Calculated properties

## anatase TiO2:Sc (2 Sc replacing Ti, 1 O vacancy, 8-formula-unit cell), lowest-energy configuration found, zero stress, space group P1, axes of the ideal anatase cell with a ≤ b
r2SCAN+rVV10 results
remark: this method missed its lab check; the anatase cell is probably only metastable; the anatase cell may be better seen as another phase, as it has trigonal-prismatic sites; the anatase cell is partly reconstructed
b-axis soft-mode frequency: 154 1/cm
wavenumber of the soft transverse optical phonon polarised along c: 428 1/cm
a-axis soft-mode contribution normalized to the a-axis ionic dielectric constant: 0.21
Δε_soft/ε_ion along c: 0.15